| formula | space group | method | free-carrier plasma frequency [eV] | RMS Fermi velocity [×10⁵ m/s] | λ × ρ0 [×10⁻¹⁶ Ω m²] | ħω_p,min [eV] | maximum plasma energy ħω_p [eV] | electrical resistivity times electron mean free path (ρ·λ) for transport along the best axis [×10⁻¹⁶ Ω m²] |
|---|---|---|---|---|---|---|---|---|
| YScSbSe | R3m | r²SCAN+rVV10 | 2.47 | 3.52 | 30.0 | 1.98 | 2.69 | 26.0 |